First-principles data

| formula | method | remark | result |
|---|---|---|---|
| melt-quenched amorphous aluminum silicon yttrium oxynitride (Al0.36Si0.34Y0.3O1.409N0.174) | r2SCAN+rVV10 | a learned potential made the glass; this method failed its lab check; its conductivities tend to be low | vibrational thermal conductivity at 100 K in the Allen–Feldman model 0.411 W m-1 K-1; vibrational thermal conductivity at 150 K in the Allen–Feldman model 0.584 W m-1 K-1; vibrational thermal conductivity at 200 K in the Allen–Feldman model 0.707 W m-1 K-1; vibrational thermal conductivity at 250 K in the Allen–Feldman model 0.796 W m-1 K-1; vibrational thermal conductivity at 400 K in the Allen–Feldman model 0.947 W m-1 K-1; vibrational thermal conductivity at 500 K in the Allen–Feldman model 0.997 W m-1 K-1 |
| melt-quenched amorphous aluminum zirconium oxynitride (Al0.58Zr0.42O0.734N0.651) | r2SCAN+rVV10 | a learned potential made the glass | harmonic lattice specific heat CV at 500 K 0.682 J g⁻¹ K⁻¹; harmonic lattice specific heat CV at 600 K 0.712 J g⁻¹ K⁻¹ |